First-principles data

We ran HSE06 hybrid DFT on a (100) thin film of NbPd (slab thickness of about 9 Å, indexed in the ordered cell, Nb atoms nearest the surface replaced with Hf) and found that its workfunction is 4.09 eV.
When the (101) surface of SrNi2Si2 (I4/mmm) (11.2 Å film) is calculated with rMS-RPBEl, the workfunction is 4.20 eV.
When a (111) thin film of Mn3Rh (≈8 Å thick, Mn → Ir substitution at the outermost Mn sites) is calculated with rVV10, the workfunction is 5.33 eV.
We ran DFT (PBEsol) on a (0001) film of MnPt2Ni9 (about 12 Å thick ({111} on the underlying cubic axes), with Fe for the outermost Ni) and found that its workfunction is 5.22 eV.
When a (001) thin film of TiNiCu2 (~10 Å thick ({001} of the parent tetragonal lattice)) is calculated with SOGGA, the workfunction is 4.74 eV.
When the (010) surface of Sc6Ir5Pt (Cmmm) (13.3 Å film) is calculated with r2SCAN meta-GGA, the workfunction is 4.02 eV.
When a (110)-oriented surface of TiTaMo2 (P4mm) (11.1 Å thick film) is calculated with r2SCAN+SOC, the workfunction is 4.59 eV.
When a (10-10)-oriented surface of La2Rh3Ge (P63/mmc) (4.9 Å thick film) is calculated with HISS, the workfunction is 2.71 eV.
When the (110) surface of Ti5Mo3 (P4/mmm) (6.7 Å film) is calculated with r2SCAN meta-GGA, the workfunction is 4.69 eV.
When a (100)-oriented surface of SrAg4 (I4/mmm) (4.3 Å thick film) is calculated with DFT-LDA (remark: doubtful), the workfunction is 4.24 eV.
When a (100)-oriented surface of TaNi4Ga (C2/m) (8.5 Å thick film) is calculated with DFT-LDA, the workfunction is 4.98 eV.
When a (110)-oriented surface of TaNi4Al5 (P4/mmm) (8.0 Å thick film) is calculated with DFT (PBEsol), the workfunction is 4.64 eV.
We ran r2SCAN meta-GGA on a (100)-oriented surface of LaNiAgSi2 (P4/nmm) (6.3 Å thick film) and found that its workfunction is 3.87 eV.
When a (010)-oriented surface of Y5TiN6 (C2/m) (10.1 Å thick film) is calculated with HISS+SOC, the workfunction is 2.99 eV.
When a (110)-oriented surface of Fe4Pd4Ni (I4/mmm) (11.4 Å thick film) is calculated with HSE06 hybrid DFT, the workfunction is 4.14 eV.
When a (001)-oriented surface of HfB (Cmcm) (9.6 Å thick film) is calculated with r2SCAN meta-GGA, the workfunction is 3.28 eV.